DFT results

Q: What does r2SCAN+rVV10 give for NO/Pd(111), clean surface (molecular adsorption, coverage 0.95 nm⁻²)?
A: The shortest N-Pd bond length between adsorbate and surface is 2.00 Å and the largest change in N–O bond distance upon adsorption is 0.044 Å.